First-principles data

DFT (r2SCAN) predicts that Y4C7 (P21/c) has a formation energy of -0.45 eV/atom.

DFT (r2SCAN) gives Li8PbBi2ZnO12 (P2, no. 3) a formation energy of -1.63 eV/atom.

DFT (r2SCAN) gives Gd12CuIn3O24 (R-3) a formation energy of -3.18 eV/atom.

DFT (r2SCAN) predicts that Y2MgGeO6 (P2_1/c, no. 14) has a formation energy of -3.14 eV/atom.

r²SCAN+U gives Ca2Fe10O17 (P321, no. 150) a formation energy of -1.88 eV/atom.

DFT (r2SCAN) predicts that Mg3Pd20Si6 (I4/mmm, no. 139) has a formation energy of -0.61 eV/atom.

DFT (r2SCAN) gives Ba5Nb16O25 (I4/mmm) a formation energy of -2.66 eV/atom.

r²SCAN+rVV10 predicts that In2Ta4N5 (P-6m2) has a formation energy of -1.00 eV/atom.

hybrid DFT (HSE06) gives MgNiCuSn (F-43m, no. 216) a formation energy of -0.23 eV/atom.

DFT (r2SCAN) predicts that Ca5Al2Si2N8 (Pbcn) has a formation energy of -1.43 eV/atom.

DFT (r2SCAN) gives Rb3Ba10Cu2Nb15O50 (Pm) a formation energy of -2.96 eV/atom.

DFT-PBEsol gives ditantalum carbide (P6_3mc, no. 186) a formation energy of -0.62 eV/atom. Experiment gives Ta2C (hexagonal) a formation enthalpy of -202.9 kJ/mol (298 K).

DFT (r2SCAN) gives molybdenum tetraboride (P6_3/mmc, no. 194) a formation energy of -0.26 eV/atom.

r²SCAN+U predicts that Mg32PtV7O40 (P2/m, no. 10) has a formation energy of -2.78 eV/atom.

DFT (r2SCAN) gives Fe6BAs2 (P-62m, no. 189) a formation energy of -0.07 eV/atom.

DFT (r2SCAN) gives Ta3Au2N2 (P6_3/mmc, no. 194) a formation energy of -0.64 eV/atom.

r²SCAN+rVV10 gives Sc5Te4Se4 (C2/m, no. 12) a formation energy of -1.57 eV/atom.

DFT (r2SCAN) predicts that Hf3C2O2 (R-3m, no. 166) has a formation energy of -2.08 eV/atom.

DFT (r2SCAN) predicts that Mg3Zr12O2 (P-3c1, no. 165) has a formation energy of -0.65 eV/atom.

r²SCAN+rVV10 predicts that Cs12HfSiTe2F16 (P4/mmm, no. 123) has a formation energy of -3.00 eV/atom.

DFT (r2SCAN) gives Ga2BAs3 (Cmc2_1, no. 36) a formation energy of -0.25 eV/atom.

r²SCAN+rVV10 gives Ru3Ge4As3 (Im-3m) a formation energy of -0.26 eV/atom.

DFT (r2SCAN) predicts that Ga2Ti2Sn2O9 (Pbcn) has a formation energy of -2.34 eV/atom.

DFT (r2SCAN) predicts that Sr11CaGdBi11Cu12S36 (Pm, no. 6) has a formation energy of -1.13 eV/atom.